Task: estimate the SCAN+rVV10 result for a (10-11)-oriented rhombohedral MgMn<sub>2</sub>F<sub>6</sub> surface (R-3, no. 148) (9.2 Å thick film).
Answer: electron affinity (EA) 3.09 eV

Task: estimate the r2SCAN+D3(BJ) result for a two-dimensional crystal of monoclinic BiSbTe<sub>3</sub> (P2<sub>1</sub>/m, no. 11) (2-layer).
Answer: electron affinity (EA) 4.31 eV

Q: What does HSE06 give for the (010) surface of CaO2 (C2/c) (5.3 Å film)?
A: The electron affinity (EA) is 1.15 eV.

Q: What does r2SCAN give for a (010)-oriented monoclinic CaLa<sub>2</sub>ZrO<sub>6</sub> surface (P2<sub>1</sub>/c, no. 14) (12.0 Å thick film)?
A: The electron affinity (EA) is 1.73 eV.

Q: What does PBEsol give for the (100) surface of KLiZnO2 (C2/m) (9.3 Å film)?
A: The electron affinity (EA) is 1.23 eV.

Q: What does mTASK give for a two-dimensional crystal of γ-PdCl<sub>2</sub> (P2<sub>1</sub>/c, no. 14) (1L nanosheet)?
A: The electron affinity (EA) is 5.31 eV.

Q: What does PBEsol give for the (100) surface of Ag2SnSTe2 (Cmc21) (6.6 Å film)?
A: The electron affinity (EA) is 4.44 eV.

Task: estimate the LDA result for the (001) surface of CaPtH4 (Immm) (10.2 Å film).
Answer: electron affinity (EA) 4.86 eV